r2SCAN+rVV10 predicts that a short-circuited capacitor of monoclinic P21/c ZrO$_2$ (001) between O-terminated IrO$_2$(100) electrodes (8 cation planes thick, clamped to the polar phase's lattice, twofold axis a along the polar phase's long axis, rutile IrO2 strained to fit the film, single domain) (remark: not checked against measurements; an electrode reconstructed; an electrode reconstructed in the reference capacitor; an interface reacted in the reference capacitor; the film didn't stay polar in the reference capacitor) has an energy relative to the same capacitor with a film that started polar of 44 meV per formula unit.
HSE06 band edges on the r2SCAN+rVV10 line-up predicts that a shorted capacitor of tetragonal (P4mm) PbZr0.5Ti0.5O3 (001) between Cu(001) electrodes (16 cation planes thick, ending in (Zr,Ti)O2 below and PbO above, ordered alloy, fcc Cu strained to fit the film, single domain, polarized away from the top interface) (remark: this method missed its lab check; an interface reacted) has an E$_C$ − E$_F$ at the interface that the polarisation points away from of 1.23 eV, a φ$_{Bn}$ at the interface where P points from the film into the electrode of 0.62 eV, a Schottky barrier for holes Φ$_{Bp}$ (P away from the contact) of 2.31 eV and a p-type Schottky barrier with polarisation pointing towards the interface of 2.91 eV.
r2SCAN-D4/SMD//B3LYP-D4 predicts that breaking of the Ga–O bond in the Ga$_2$O$_3$ model compound Ga(OH)$_2$(H$_2$O)-OGa(OH)$_2$(H$_2$O) by the HO$_2$⁻ ion (its O–O bond remaining unbroken) under aqueous conditions (extra explicit waters: 3, etchant: 1 M, path: new group binds to the metal first) (remark: this method missed its lab check; the change with temperature is unreliable; the metal has fewer neighbors than in many solids, so may react far more easily than its film; the metal may hold too few waters; ωB97M-V's barriers on metals are below measured ones; forms with a further bridge, which can be much lower, were left out) has a log10(k$_{Eyring}$/s⁻¹) per bond at 80 °C with 1 mol/L etchant of 7.6.
transition-state theory on r2SCAN on r2SCAN+rVV10 geometries gives one H2 molecule in glassy La$_2$Si$_2$O$_7$ (remark: not checked against measurements; a learned potential made the glass; uncertain by an order of magnitude or more; a real film may be far more permeable; in some cells a lower path may be missing, or the barrier is only a lower bound for its path, or a structure isn't fully relaxed, or the top is approximate, as no saddle converged) a 5-cell median of log₁₀ permeability at 25 °C in the dilute limit, with permeability in mol·m/(m²·s·Pa) of -33.4, a 5-cell median of log₁₀ permeability at 200 °C in the dilute limit, with permeability in mol·m/(m²·s·Pa) of -25.9, a 5-cell median of log₁₀ permeability at 400 °C in the dilute limit, with permeability in mol·m/(m²·s·Pa) of -22.1 and a 5-cell median of log₁₀ permeability at 900 °C in the dilute limit, with permeability in mol·m/(m²·s·Pa) of -18.2.
DFT-PBEsol predicts that the band of the antisymmetric C-H stretch of CH3 bonded to N (the higher in wavenumber of 2 such; 2 modes per cell) at the reacting site after the step N-Hf(NH2)(NMe2)2* + NH3 → N-Hf(NH2)2(NMe2)* + HNMe2 (earlier: Hf(NMe2)4 binds at N-H and loses NMe2 as HNMe2, then NH3 replaces the grafted group's NMe2 with NH2, releasing HNMe2) on β-Si$_3$N$_4$(0001) surface terminated with 6.0 NH$_2$ and 6.0 NH per nm² (computational cell 1.5 nm² in area) (remark: not checked against measurements; another conformer than in r2SCAN+rVV10; the product may have lower forms) has a surface-normal component of the infrared intensity per cell of 3.9 km/mol.
HSE06 ΔSCF gives an O atom (bonded to 3 Si at 1.80 to 1.90 Å; 2.6 Å from the defect's centre; 0.4 Å into the 4H-SiC from the interface at the C face (000-1) of 4H-SiC) at a Si vacancy (charge +1; spin moment 1 μB; 1.4 Å into the 4H-SiC from the interface at the C face (000-1) of 4H-SiC) in a stack of SiO$_2$ on the (0001) and (000-1) surfaces of 4H-SiC (remark: atoms' shifts narrowly missed their lab check; one small model of the interface; the mean of any spin-split line; atoms move off their sites) an O 1s core-level shift relative to the same atom in the defect-free structure of 1.95 eV.
transition-state theory on r2SCAN+rVV10 predicts that an individual Hf adatom at the Ag(111) B-step with triangular microfacets (remark: this method missed its lab check on barriers; a lower route may have been missed; the adatom is metastable, as it's lower once it enters or rearranges the surface; only a scale, as the barrier is under 3 kT) has a k$_{terrace}$ per path for hopping (T = 25 °C) of 2e+11 s⁻¹, a k$_{terrace}$ per path for hopping (T = 100 °C) of 3e+11 s⁻¹, a k$_{terrace}$ per path for hopping (T = 250 °C) of 4.6e+11 s⁻¹ and a k$_{terrace}$ per path for hopping (T = 400 °C) of 5.9e+11 s⁻¹.
rev-vdW-DF2 on r2SCAN+rVV10 geometries gives Ca single atom + V_S(top) + V_S(bottom), nearest pair, in free-standing 1T-SnS$_2$ monolayer (remark: the same calculation in r2SCAN+rVV10 missed its lab check; may not be converged) a transition-state energy relative to the isolated atom, for passage through the sheet of -2.36 eV and a relative energy of the pass-through transition state (zero: adatom on pristine sheet) of 1.55 eV.
r2SCAN+rVV10 predicts that the etch step *Ru + *O → RuO(g) (the Ru is an adatom, and takes O from the terrace) on Ru(10-10) with its terrace covered by 1.1 O per nm² (periodic surface cell, 0.92 nm² in area) (remark: its electronic state is in doubt; r2SCAN+rVV10's magnetism here may be an artefact; the open-shell product is less sure) has a ΔZPE for the step to the separated products of -0.06 eV.
r2SCAN+rVV10 gives a single Sb adatom on bare NiAl(110) a d$_{min}$(adatom–Ni) at the lowest-energy adsorption site of 2.54 Å, a vertical distance above the outermost atom of the clean surface, at the minimum-energy site of 1.92 Å, a Bader partial charge at the energetically preferred site of -0.44 e and an absolute Hirshfeld spin moment of the adatom at its most stable site of 0.00 μ_B.
PBEsol with a finer k-mesh on r2SCAN+rVV10 geometries gives the Ru/o-HfO$_2$/Ru stack in short circuit ((111)-oriented Pca2_1 film, (0001)-oriented metal) (6 cation planes thick, hcp Ru strained to fit the film, abrupt single-domain model, polarization counted from cubic fluorite, with 1/2 O removed and 1/2 N added for each outermost cation at its top interface, polarized away from the top interface) (remark: not checked against measurements; includes any change in the interface's reconstruction) an energy change from the stoichiometric interface (relative to O2 and N2 at 0 K, uncorrected) of 2.04 eV per O replaced.
PBEsol ΔSCF on r2SCAN geometries gives a substitutional Re impurity at the Al site (Re$_{\mathrm{Al}}$) in alpha-Al$_2$O$_3$ (charge +4, atom: O with 1 Re at 1.82 Å and 3 Al at 1.96 to 2.21 Å, 1.8 Å from the defect) (remark: such values missed their lab check; less sure, as charge may have moved towards the hole) an O 1s core-level shift relative to the perfect crystal of 2.63 eV.
r2SCAN-D4/SMD//B3LYP-D4 with 12 explicit outer waters predicts that the aqueous equilibrium [Sr(C6H4O2)(H2O)6] ⇌ [Sr(C6H4O2)(OH)(H2O)5]⁻ + H⁺ (ligand, in any protonation state: catecholate) (remark: the same calculation in ωB97M-V/SMD missed its lab check; the method's mean absolute error on like measurements is 2.6 log units; a species often fell apart among outer waters) has a −log K$_a$ at 25 °C of 11.9.
LAK on r2SCAN geometries predicts that an In atom (bonded to 4 O and 1 H; to 4 O without the defect; 2.07 Å from the defect) at an O vacancy holding one H (charge -1; as H on metal; the missing O was bonded to 3 In; nearest metals In at 1.7 Å, In at 2.3 Å, In at 2.5 Å, In at 3.0 Å and In at 3.0 Å) in amorphous In-Zn oxide (In:Zn = 2:1) (remark: such values missed their lab check, which had only other elements; a learned potential made the glass; the structure isn't a minimum in HSE06; it may ionize in a larger cell; metals trap two of the electrons, and in HSE06 such forms are almost never as stable as charge +1) has a nuclear quadrupole interaction constant C_Q(¹¹⁵In) of 249 MHz.
DD-RSH-CAM gives a substitutional Ce impurity at the Si site (Ce$_{\mathrm{Si}}$) in zircon-type ZrSiO$_4$ (remark: less sure for a partly filled d or f shell; a charge may not be stable; not checked against measurements) a (1+/0) defect level above the top of the valence band of 2.22 eV, a (1+/0) defect level below the bottom of the conduction band of 5.78 eV, a (0/1-) defect level above the top of the valence band of 5.52 eV and a (0/1-) defect level below the bottom of the conduction band of 2.48 eV.
RPBE predicts that a single Nb adatom at a close-packed step of Au(100) (remark: the same calculation in r2SCAN+rVV10 missed its lab check on metal adatoms; the adatom is metastable, as it's lower once it enters or rearranges the surface) has a step-foot adsorption energy, E$_{ads}$ = E(slab+atom) − E(slab) − E(atom) of -4.253 eV.
DFT (r2SCAN) predicts that Mn migration by the interstitial mechanism in TiTaN2 [I41/amd] (an ordered alloy) (remark: not checked against measurements) has a migration barrier E$_m$ (∥ [100]) of 0.85 eV, an E$_m$ (3D) of 0.92 eV and a highest saddle-point energy along the Mn diffusion path relative to bulk Mn of 6.67 eV.
DD-PBE0 on HSE06 geometries gives N on O's site next to O on N's site in Si2N2O [Cmc21] (charge +1, spin 1/2, about C1 symmetry, nucleus: Si with 4 N at 1.70 to 1.72 Å, 1.7 Å from the atom with the most spin) (remark: the isotropic part lacks core polarization) an A$_{iso}$(²⁹Si) of 31.1 MHz and a b(²⁹Si) (A∥ = a + 2b) of -0.91 MHz.
HSE06-D3(BJ)//r2SCAN+rVV10 predicts that the etch step *OH + *OH → *O + H2O(g) (H2O forming from OH and a neighbouring OH; once the site has reacted with 2 HCl) on bare rutile TiO2(110) (1.15 nm² cell) (remark: not checked against measurements; sensitive to the slab's thickness; the initial surface may have a lower form) has an activation energy barrier of 1.54 eV and a reverse barrier from the adsorbed products of 0.97 eV.
rev-vdW-DF2 predicts that an ordered monolayer of the carboxylic acid C13H26O2 (R-COOH → RCOO* + ½ H2, R = dodecyl) on bare (0001)-oriented titanium surface (4.49 molecules/nm², 1 per cell) (remark: this kind of calculation missed its lab check; r2SCAN+rVV10's magnetism here may be an artefact; such changes were mostly too negative; a carboxylate has bent over, and binds through its carbon too; without spin, though the layer may be magnetic) has a work function shift ΔΦ on coating of -1.44 eV.
DD-r2SCAN predicts that a Ga–In defect pair (Ga$_{\mathrm{Ge}}$–In$_{\mathrm{Ge}}$) in Ge (total spin moment of 1 μB in the -1 charge state and 0 μB in the -2 charge state) (remark: the pair isn't bound at some charges; from an extrapolated curve; such barriers missed their lab check, and real ones can be far lower) has a ΔE$_b$ for e⁻ capture (Marcus), initial charge state -1 of 0.07 eV, a classical barrier to hole trapping by the defect in charge state -2, from configuration-coordinate curves of 0.17 eV and an activation barrier for capture of a hole at charge -2, Marcus model of 0.12 eV.
rev-vdW-DF2 gives Mn on W's site beside O on Se's site in free-standing monolayer 2H-WSe2 (remark: its spin or shape changed in this method; a lower bound, as the guest's own compounds aren't counted; not checked against measurements) a defect formation energy for q = 0, W-rich limit, Mn in equilibrium with α-Mn, O in equilibrium with O$_2$ gas of -1.18 eV and a defect formation energy for q = 0, Se-rich limit, Mn in equilibrium with α-Mn, O in equilibrium with O$_2$ gas of -1.92 eV.
PBEsol ΔSCF on r2SCAN+rVV10 geometries gives a surface Zn atom (bonded to 3 O, and to N of the adsorbate; 1.1 Å below the adsorbate-free surface's top heavy atom) beside the adsorbed product of the step O-Sn(NMe2)3* + H2O → O-Sn(NMe2)2(OH)* + HNMe2 (earlier: Sn(NMe2)4 binds at O-H and loses NMe2 as HNMe2) on hydroxyl-terminated wurtzite ZnO(0001) with bridging OH at a surface density of 5.6 nm⁻² (areal coverage of 0.92 per square nanometer) (remark: its lab check passed, but had no case like this; the slab has an unscreened polarization field; the slab's own field lowers the top's lines by roughly 0.2 eV against the substrate's; its calibration, in a metal, may not carry over; the product may have lower forms) a binding energy E$_b$ of the zinc 2p3/2 level with respect to the vacuum level of the surface without adsorbates (calibrated to one measured line) of 1024.29 eV.
ωB97M-V/SMD//B3LYP-D4 gives H$_3$PO$_4$-assisted hydrolysis of the Si–N bond in the SiCN cluster model SiF$_3$-N(CH$_3$)$_2$ in aqueous solution (associative pathway, 3 additional explicit waters, etchant concentration 1 mol/L) (remark: this method missed its lab check) a relative electronic energy of the pre-reactive complex (separated reactants set to zero) of -31.0 kJ mol⁻¹, an electronic energy of TS1 (Si–O bond formation and H transfer) relative to the separated reactants of -16.9 kJ mol⁻¹, a ΔE$_{el}$ (separated reactants → INT1 adduct) of -126.1 kJ mol⁻¹, an electronic energy change from the separated reactants to the second transition state, in which a new Si–O bond is formed of -99.5 kJ mol⁻¹, an electronic energy of the adduct intermediate IM2 with respect to the separated reactants of -153.4 kJ mol⁻¹ and an electronic energy of transition state 3, in which Si-O breaks and 2 H are transferred, measured from the separated reactants of -84.4 kJ mol⁻¹.